Computed values

When BAs (F-43m) with 6.25% of the As atoms replaced by Te (2.3×10²¹ cm⁻³) (periodically repeated neutral dopants, lattice constants fixed at the undoped r2SCAN values, no SOC) is calculated with TASK on r2SCAN geometries (remark: the same calculation in HSE06 missed its lab check), the optical effective mass for the same electron doping modeled by a rigid Fermi-level shift in the undoped host is 0.388 m_e and the unscreened free-carrier plasma energy from rigid filling of the undoped host's conduction bands to the same electron concentration is 2.85 eV.
We ran TASK on r2SCAN geometries on AlSb (F-43m) with 6.25% of the Al atoms replaced by Cd (1.1×10²¹ cm⁻³) (neutral dopants in a periodic supercell, lattice constants fixed at the undoped r2SCAN+rVV10 values, without SOC) (remark: the same calculation in HSE06 missed its lab check) and found that its optical effective mass of the undoped host at the same hole concentration in the rigid-band approximation is 0.435 m_e and its unscreened free-carrier plasma energy from rigid emptying of the undoped host's valence bands to the same hole concentration is 1.84 eV.
We ran DFT-r2SCAN on 4H-SiC (P63mc) with Be on 2.78% of the Si sites (1.3×10²¹ cm⁻³) (periodic array of neutral dopants, site beside 4 C (hexagonal), at the undoped r2SCAN lattice, site symmetry 3m, no spin-orbit coupling) (remark: the same calculation in HSE06 missed its lab check; another form is close in energy, and other methods may prefer it) and found that its optical effective mass of the undoped host at the same hole concentration in the rigid-band approximation is 1.13 m_e and its unscreened free-carrier plasma energy from rigid emptying of the undoped host's valence bands to the same hole concentration is 1.81 eV.
When F-43m GaP containing 7.7×10²⁰ cm⁻³ of C_P defects (3.12% of P sites) (periodically repeated neutral dopants, lattice constants fixed at the undoped r2SCAN values, no SOC) is calculated with LAK on r2SCAN geometries (remark: the same calculation in HSE06 missed its lab check), the optical effective mass of the undoped host at the same hole concentration in the rigid-band approximation is 0.486 m_e and the unscreened free-carrier plasma energy from rigid emptying of the undoped host's valence bands to the same hole concentration is 1.48 eV.
When Ta_Ga-substituted α-Ga2O3 (R-3c) at an Ta fraction of 1.56% on the Ga site, 6.5×10²⁰ cm⁻³ (periodic neutral dopants, r2SCAN lattice of the undoped material, dopant site symmetry 1, SOC not included) is calculated with DFT-r2SCAN (remark: the same calculation in HSE06 missed its lab check; another form is close in energy, and other methods may prefer it), the optical effective mass for the same electron doping modeled by a rigid Fermi-level shift in the undoped host is 0.374 m_e and the unscreened free-carrier plasma energy from rigid filling of the undoped host's conduction bands to the same electron concentration is 1.55 eV.
We ran DFT-r2SCAN on AlP (F-43m) with S on 3.12% of the P sites (7.6×10²⁰ cm⁻³) (periodic array of neutral dopants, at the undoped r2SCAN lattice, no spin-orbit coupling) (remark: the same calculation in HSE06 missed its lab check) and found that its optical effective mass for the same electron doping modeled by a rigid Fermi-level shift in the undoped host is 0.422 m_e and its unscreened free-carrier plasma energy from rigid filling of the undoped host's conduction bands to the same electron concentration is 1.58 eV.
We ran LAK on r2SCAN geometries on AlSb (F-43m) with 6.25% of the Sb atoms replaced by Si (1.1×10²¹ cm⁻³) (neutral dopants in a periodic supercell, lattice constants fixed at the undoped r2SCAN+rVV10 values, without SOC) (remark: the same calculation in HSE06 missed its lab check) and found that its optical effective mass of the undoped host at the same hole concentration in the rigid-band approximation is 0.446 m_e and its unscreened free-carrier plasma energy from rigid emptying of the undoped host's valence bands to the same hole concentration is 1.82 eV.
When 2H-MoS2 (P63/mmc) with N on 2.08% of the S sites (7.7×10²⁰ cm⁻³) (bulk layered crystal, periodic array of neutral dopants, at the undoped r2SCAN+rVV10 lattice, no spin-orbit coupling) is calculated with LAK on r2SCAN+rVV10 geometries (remark: the same calculation in HSE06 missed its lab check), the optical effective mass of the undoped host at the same hole concentration in the rigid-band approximation is 0.853 m_e and the unscreened free-carrier plasma energy from rigid emptying of the undoped host's valence bands to the same hole concentration is 1.11 eV.
When Si3Ge (P-4m2) with B on 0.521% of the Si sites (1.9×10²⁰ cm⁻³) (ordered alloy, periodic array of neutral dopants, site beside 4 Si, at the undoped r2SCAN lattice, site symmetry -42m, no spin-orbit coupling) is calculated with TASK on r2SCAN geometries (remark: the same calculation in HSE06 missed its lab check; another form is close in energy, and other methods may prefer it), the optical effective mass of the undoped host at the same hole concentration in the rigid-band approximation is 0.286 m_e and the unscreened free-carrier plasma energy from rigid emptying of the undoped host's valence bands to the same hole concentration is 0.952 eV.
We ran DFT-r2SCAN on AlP (F-43m) with Se on 6.25% of the P sites (1.5×10²¹ cm⁻³) (periodic array of neutral dopants, at the undoped r2SCAN lattice, no spin-orbit coupling) (remark: the same calculation in HSE06 missed its lab check) and found that its optical effective mass for the same electron doping modeled by a rigid Fermi-level shift in the undoped host is 0.458 m_e and its unscreened free-carrier plasma energy from rigid filling of the undoped host's conduction bands to the same electron concentration is 2.14 eV.
We ran r2SCAN on r2SCAN+rVV10 geometries on 2H-stacked WS2 (P63/mmc) in which chlorine substitutes for 2.08% of the sulfur atoms (impurity density 7.7×10²⁰ cm⁻³) (3D bulk layered phase, charge-neutral ordered dopants, undoped r2SCAN+rVV10 cell, 3m dopant site, no spin-orbit) (remark: the same calculation in HSE06 missed its lab check; another form is close in energy, and other methods may prefer it) and found that its optical effective mass for the same electron doping modeled by a rigid Fermi-level shift in the undoped host is 0.622 m_e and its unscreened free-carrier plasma energy from rigid filling of the undoped host's conduction bands to the same electron concentration is 1.30 eV.
When AlP (F-43m) with 6.25% of the P atoms replaced by S (1.5×10²¹ cm⁻³) (periodically repeated neutral dopants, lattice constants fixed at the undoped r2SCAN values, no SOC) is calculated with TASK on r2SCAN geometries (remark: the same calculation in HSE06 missed its lab check), the optical effective mass for the same electron doping modeled by a rigid Fermi-level shift in the undoped host is 0.439 m_e and the unscreened free-carrier plasma energy from rigid filling of the undoped host's conduction bands to the same electron concentration is 2.19 eV.